O-covered Mo–Tc–Mo(110) surface under a strain of -4.5% / PET-MAD (a learned potential) / O adsorption energy at 1/4 ML coverage: -5.08 eV / adsorption energy of oxygen on increasing the coverage from 1/4 to 1/2 ML: -4.67 eV / oxygen adsorption energy for the coverage step from 1/2 to 1 ML: -4.12 eV / O–surface stretching frequency at 1/4 ML: 522 1/cm
oxygen on Cu(111) / the mean of r2SCAN and BEEF-vdW / O adsorption energy at 1/4 ML coverage: -1.55 eV / adsorption energy of oxygen on increasing the coverage from 1/4 to 1/2 ML: -0.223 eV / oxygen adsorption energy for the coverage step from 1/2 to 1 ML: 1.20 eV / work-function change Δφ at 1/4 monolayer: 0.98 eV / O–surface stretching frequency at 1/4 ML: 461 1/cm / E(swapped) − E(unswapped) for the top two layers under oxygen: 0.00 eV per atom
O_ads on Pt(111) covered with one monolayer of Re (strain = +5%) / PET-MAD (a learned potential) / O adsorption energy at 1/4 ML coverage: -5.51 eV / adsorption energy of oxygen on increasing the coverage from 1/4 to 1/2 ML: -5.08 eV / oxygen adsorption energy for the coverage step from 1/2 to 1 ML: -3.12 eV / O–surface stretching frequency at 1/4 ML: 402 1/cm
O_ads on Cu(111) covered with one monolayer of Ni (strain = -2%) / HSE06 (VASP) / O adsorption energy at 1/4 ML coverage: -2.34 eV / adsorption energy of oxygen on increasing the coverage from 1/4 to 1/2 ML: -1.38 eV / oxygen adsorption energy for the coverage step from 1/2 to 1 ML: 0.762 eV / work-function change Δφ at 1/4 monolayer: 0.78 eV
oxygen on Fe(110) at +9% strain / BEEF-vdW (VASP) / O adsorption energy at 1/4 ML coverage: -3.24 eV / O–surface stretching frequency at 1/4 ML: 405 1/cm
atomic oxygen on the Cu monolayer supported on Pd/V(110) at a strain of +4% / PET-MAD (a learned potential) / O adsorption energy at 1/4 ML coverage: -3.33 eV / adsorption energy of oxygen on increasing the coverage from 1/4 to 1/2 ML: -2.05 eV / oxygen adsorption energy for the coverage step from 1/2 to 1 ML: -0.866 eV / O–surface stretching frequency at 1/4 ML: 236 1/cm
O/Ti(0001) / RPA (GPAW) / O adsorption energy at 1/4 ML coverage: -5.99 eV / adsorption energy of oxygen on increasing the coverage from 1/4 to 1/2 ML: -5.68 eV / oxygen adsorption energy for the coverage step from 1/2 to 1 ML: -5.07 eV
O/Ni(111) system at an applied strain of +2% / the mean of r2SCAN and BEEF-vdW / O adsorption energy at 1/4 ML coverage: -2.47 eV / adsorption energy of oxygen on increasing the coverage from 1/4 to 1/2 ML: -1.58 eV / oxygen adsorption energy for the coverage step from 1/2 to 1 ML: -0.111 eV / work-function change Δφ at 1/4 monolayer: 0.90 eV / O–surface stretching frequency at 1/4 ML: 481 1/cm / E(swapped) − E(unswapped) for the top two layers under oxygen: 0.00 eV per atom